formula & symmetry & case & method & remark & result \\
\hline
SiO$_{2}$(101) (α-cristobalite, single SiOH: 4.9 nm⁻²) & - & surface O atom (bonded to H and Si, and to Zr of the adsorbate; level with the adsorbate-free surface's top heavy atom) beside reacted Zr(NMe2)4 (turned into C8H26N4Zr (with H2 from the slab, on O)), coverage 0.61 per nm² & HSE06 ΔSCF on r2SCAN+rVV10 geometries & its lab check passed, but had no case like this; other products may be lower & O 1s binding energy (referenced to the vacuum level of the adsorbate-free surface, calibrated to one measured line) 539.28 eV; O 1s binding energy shift relative to the substrate peak 1.33 eV \\
interstitial H in amorphous In-Ga-Zn oxide (In:Ga:Zn = 1:1:2) & - & 162-atom sample no. 3 & r2SCAN + transition-state theory & a learned potential made the glass; not checked against measurements & isotope ratio of diffusion coefficients D$_{H}$/D$_{D}$ at T = 100 °C 2.2; isotope ratio of diffusion coefficients D$_{H}$/D$_{D}$ at T = 200 °C 1.9; isotope ratio of diffusion coefficients D$_{H}$/D$_{D}$ at T = 300 °C 1.8; isotope ratio of diffusion coefficients D$_{H}$/D$_{D}$ at T = 400 °C 1.6 \\
gaseous ScCl2(NEtMe) & - & name: dichloro(ethylmethylamido)scandium & ωB97M-V without VV10//ωB97X-D3(BJ) & not checked against measurements & orientationally averaged static electronic polarizability 16.4 Å^3 \\
NiAs-type NiBi & P63/mmc & - & r2SCAN + spin-orbit coupling + Boltzmann transport & the same calculation in r2SCAN missed its lab check & electrical resistivity due to phonon scattering at 295 K, current along a 12.5 μΩ-cm; electron-phonon resistivity at 295 K along [001] 16.5 μΩ-cm; directionally averaged electron-phonon resistivity at 295 K 13.6 μΩ-cm \\
hexagonal niobium disilicide & P6$_{2}$22 & tungsten incorporated on the niobium sublattice (W$_{\mathrm{Nb}}$) & DFT (r2SCAN) & not checked against measurements & formation energy above that of the most favorable W site, at the Nb-rich extreme where the formation energy of a native defect falls to zero 0.18 eV; formation energy above that of the most favorable W site, at the Si-rich extreme where the formation energy of a native defect falls to zero 0.00 eV; formation energy above that of the most favorable W site, for chemical potentials at the middle of their allowed range 0.00 eV \\
the reaction CH3C(CH2)N* → CH3CCH2* + N* on Al-terminated θ-CuAl2(001) & - & - & optB88-vdW//rev-vdW-DF2 & not checked against measurements & reaction energy for separately adsorbed reactants and products -0.60 eV \\
bare Ru(0001) & - & surface Ru atom (bonded to 9 Ru, and to Si of the adsorbate; level with the adsorbate-free surface's top heavy atom; one of 3 alike) beside the adsorbed product of the step SiH2Cl* → SiH2* + Cl* (earlier: SiH2Cl2 dissociates at its bond to Cl), coverage 0.99 per nm² & RPBE ΔSCF on r2SCAN+rVV10 geometries & its lab check passed, but had no case like this; two H had left the Si atom beforehand, which the equation doesn't show; the product may have lower forms & ruthenium 3d5/2 electron binding energy below the Fermi level after calibration against a single experimental peak 279.63 eV; Ru 3d5/2 binding energy shift relative to the substrate peak -0.37 eV \\
ruthenium solute at the Σ5 (310)[001] coincidence-site-lattice symmetric tilt boundary in bcc molybdenum & - & one solute atom per 0.78 nm² & DFT (PBEsol) & only its sign in r2SCAN was checked against measurements & free-surface minus interface segregation energy per solute atom (Rice-Wang, negative = embrittling), with the solute at its as-cleaved surface site -0.17 eV \\